Computed values

1. Sn2SSe (Pmn2_1, No. 31), -0.5% uniaxial strain along [001]: rev-vdW-DF2 longest S–X distance (X = first-shell neighbor) 2.717 Å, mean lateral strain ε_lat 0.133 %
2. In6Ga2Te7S (Amm2, No. 38), -1% uniaxial strain along [100]: DFT (r2SCAN) longest S–X distance (X = first-shell neighbor) 2.494 Å, mean lateral strain ε_lat 0.277 %
3. zinkosite (ZnSO4), +0.8% uniaxial strain along [010]: DFT (PBEsol) longest S–X distance (X = first-shell neighbor) 1.516 Å, mean lateral strain ε_lat -0.157 %
4. NiGa2S4 (C2/m, No. 12), +1% uniaxial strain along [010]: rev-vdW-DF2 longest S–X distance (X = first-shell neighbor) 2.400 Å, mean lateral strain ε_lat -0.241 %
5. AuCu2AsSe3S (Cm, No. 8), +3% uniaxial strain along [001]: DFT (PBE) (remark: doubtful) longest S–X distance (X = first-shell neighbor) 2.537 Å
6. Nb2WMoS8 (Pmm2, No. 25), +3% uniaxial strain along [100]: PBE+D3(BJ) longest S–X distance (X = first-shell neighbor) 2.461 Å, mean lateral strain ε_lat -0.556 %
7. Ge2Sn2S3Se (Pm, No. 6), at 4 GPa: DFT (PBEsol) longest S–X distance (X = first-shell neighbor) 2.929 Å, ΔV/V0 -6.820 %
8. Pb10S9Se (C2/m, No. 12), +3% uniaxial strain along [001]: DFT (r2SCAN) longest S–X distance (X = first-shell neighbor) 3.028 Å, mean lateral strain ε_lat -0.918 %
9. Cu4O2SeS (P2), -1.5% biaxial strain in the (001) plane: DFT (PBEsol) (remark: doubtful) longest S–X distance (X = first-shell neighbor) 2.272 Å, out-of-plane strain ε⊥ for the (001) orientation 1.229 %
10. Cd4S3Te (Amm2): DFT (PBE) longest S–X distance (X = first-shell neighbor) 2.636 Å
11. ZrPtS4 (P2/m, No. 10), -1% uniaxial strain along [010]: PBE+D3(BJ) longest S–X distance (X = first-shell neighbor) 2.550 Å, mean lateral strain ε_lat 0.307 %
12. CuHg3S4 (Pmm2), -2% biaxial strain in the (010) plane: DFT (PBEsol) longest S–X distance (X = first-shell neighbor) 2.552 Å, out-of-plane strain ε⊥ for the (010) orientation 2.060 %
13. alpha-MnSO4, +0.8% uniaxial strain along [010]: DFT (PBE) longest S–X distance (X = first-shell neighbor) 1.513 Å, mean lateral strain ε_lat -0.193 %
14. W3MoS8 (Imm2, No. 44), -1.6% biaxial strain in the (010) plane: PBE+D3(BJ) longest S–X distance (X = first-shell neighbor) 2.398 Å, out-of-plane strain ε⊥ for the (010) orientation 0.536 %
15. Cd4HgS5 (Imm2, No. 44), +1% biaxial strain in the (001) plane: DFT (PBEsol) longest S–X distance (X = first-shell neighbor) 2.547 Å, out-of-plane strain ε⊥ for the (001) orientation -1.507 %
16. CdSn5S6 (Pm, No. 6), +0.75% biaxial strain in the (010) plane: r²SCAN+rVV10 longest S–X distance (X = first-shell neighbor) 3.287 Å, out-of-plane strain ε⊥ for the (010) orientation -0.378 %